DFT results

AM05 gives Ba6Au3As2P [Immm] (remark: doubtful: it includes the strain energy of another functional's geometry) a ΔE_f of -0.99 eV/atom.

r²SCAN predicts that In3P2As [C2] has a harmonic mean of the directional hole effective masses of 0.121 m_0.

HSE gives SrCo2Ga5(100) [Immm, orthorhombic] (4.0 Å thick film) a calculated band-gap energy of 0.00 eV.

BEEF-vdW gives a neutral Ag vacancy (site 2 of 3) in Ag5Al [Cmmm] (36-atom cell) a density of states within about 0.4 eV of the Fermi energy of 0.302 states/eV per atom.

HSE06+D3(BJ) gives Hg4SeS3 [Pm] (remark: doubtful: it includes the strain energy of another functional's geometry) an enthalpy of mixing ΔH_mix from the Pnma end members HgS and HgSe of 3.808 meV atom⁻¹.

r2SCAN+D4+SOC predicts that AlAsSiS [P3m1, trigonal] has a ΔE_f of -0.59 eV/atom.

r²SCAN predicts that Tl2VF6 [Fm-3m, cubic] has a net magnetization of 0.11 μB/atom.

r2SCAN+rVV10 gives PtSeTe [P-3m1] a density of states within about 0.4 eV of the Fermi energy of 0.326 states/eV per atom.

SevenNet-0 (machine-learned potential) predicts that a neutral Ta monovacancy (VTa) (next to 8 Fe) in Ta4CrFe3 [P4/mmm, tetragonal] (32-atom host supercell, chemical potentials taken from the elemental phases) has a defect formation energy of 3.09 eV.

MACE-MPA-0 (machine-learned potential) gives HfMoCN [P31m, trigonal] a Voigt–Reuss–Hill shear modulus of 56.02 GPa, an isotropic Young's modulus in the Voigt–Reuss–Hill (VRH) scheme of 153.4 GPa, an elastic constant C11 of 277.8 GPa, an elastic constant C12 of 179.4 GPa, an elastic constant C13 of 124.1 GPa and an elastic constant C33 of 347.4 GPa.

HLE16 gives Fe2Si8As3P5 [P1, triclinic] a median of the energy distribution of optical transitions of 3.635 eV.

HISS gives a (110) film of Cr4Al (about 9 Å thick ({310} on the underlying cubic axes)) a density of states within about 0.2 eV of the Fermi energy of 0.266 states/eV per atom.

r²SCAN predicts that IrRu3Pt2Ni2Si8 [Cm, monoclinic] has a volume per atom of 13.1 Å^3/atom.

HSEsol predicts that the (010) surface of TiSi3C4 [Cm] (6.3 Å film) has a conduction band minimum below the vacuum level of 3.43 eV.

HISS gives Ca3Ir2Si4 [C2/m, monoclinic] a density of states within about 0.4 eV of the Fermi energy of 0.314 states/eV per atom.

AM05 predicts that La2CoPdC [P4/mmm, tetragonal] has a density of states within about 0.4 eV of the Fermi energy of 0.571 states/eV per atom.